We ran DFT-PBEsol on interstitial C in diamond cubic Si in Fd-3m (neutral) (remark: rough, as its electronic state depends on the k-points; rough, as it relaxed to another structure than r2SCAN's; that move may be an artifact of one k-point; rough, as its distortion may be an artifact of one k-point) and found that its distance from C to Si (the 5th nearest Si) is 3.10 Å and its stretching force constant between C and Si (the 5th nearest Si) is 0.5 eV/Å².
We ran DFT-PBEsol on 4H-SiC (polytype 4H, h site of the C sublattice) and found that its distance from C to Si (the 3 nearest Si) is 1.88 Å, its stretching force constant between C and Si (the 3 nearest Si) is 10.4 eV/Å², its distance from C to Si (the 4th nearest Si) is 1.90 Å and its stretching force constant between C and Si (the 4th nearest Si) is 9.7 eV/Å².